Relaxed structures from a DFT study of the gas-phase abstraction Si(OCH3)4 + Br → Si(OCH2)(OCH3)3 + HBr

They can include metastable forms and fragments. Learned potentials proposed many of the starting structures.

The reactants' complex (1 Br, 4 C, 12 H, 4 O and 1 Si atoms, doublet), relaxed in ωB97X-D3(BJ):
22
pbc="F F F"
C 1.894 1.789 -0.326
H 1.665 2.337 0.601
H 2.98 1.791 -0.497
H 1.394 2.281 -1.176
O 1.47 0.433 -0.207
Si -0.098 0.036 0.117
O -1.146 0.493 -1.031
C -1.348 -0.173 -2.271
H -0.598 0.151 -3.01
H -2.352 0.086 -2.641
H -1.277 -1.266 -2.153
O -0.462 0.851 1.476
C -1.78 0.899 2.005
H -2.479 1.347 1.28
H -1.763 1.515 2.916
H -2.14 -0.11 2.267
O -0.164 -1.578 0.261
C 0.779 -2.335 1.009
H 0.421 -3.374 1.06
H 1.766 -2.319 0.519
H 0.881 -1.944 2.035
Br 2.356 -0.909 -2.234
